Calculated properties

[TASK] PtBr2I2 in #12, sulfur at the bromine position (S_Br), substitution level 1/10: total spin magnetic moment of the cell = 0.998 μB, maximum local spin moment = 0.582 μB
[vdW-DF-cx] LaSO in #64, chlorine at the sulfur position (Cl_S), with 12.5% chlorine (remark: doubtful): total spin magnetic moment of the cell = 0.116 μB, maximum local spin moment = 0.063 μB